DFT results

- amorphous InGaZnO4, In atom (bonded to 5 O; 3.30 Å from the defect) at interstitial H (charge -1; as H on metal; nearest metals In at 1.8 Å, In at 2.0 Å, Ga at 3.0 Å, Ga at 3.0 Å and In at 3.1 Å): LAK on r²SCAN geometries (remark: such values missed their lab check, which had only other elements; a learned potential made the glass; usually not the lowest form at this charge; includes a lasting rearrangement of the glass) C_Q(¹¹⁵In) -245 MHz
- clean Ru(0001), band of the symmetric B-Cl stretch of Cl bonded to B and Ru (mixed with the motion of the slab's own bonds; skeletal bend at Ru bonded to B, Cl and 9 Ru; one mode per cell) at the reacting site after the step BCl3 → BCl2* + Cl*, A_cell = 1.0 nm²: PBEsol (remark: the product may have lower forms) bond length averaged over the stretching bonds 1.876 Å